Simulation summary

With r²SCAN, we obtain for Hg incorporated on the Al sublattice in 2H-silver aluminium oxide (under +1% of biaxial strain in the (0001) plane, 25% Hg) (remark: doubtful: the moment doesn't fit the electron count, so bands are partly filled on this k-mesh) a net spin moment of the cell of 0.852 μB and a largest spin moment on one atom of 0.317 μB.